Rh6AsP3 in Fmm2 by PBEsol (remark: doubtful: the cell and its end members may not have kept one structure) → ΔE_mix vs. P-4m2 Rh3P2 and P-4m2 Rh3As2 -0.372 meV atom⁻¹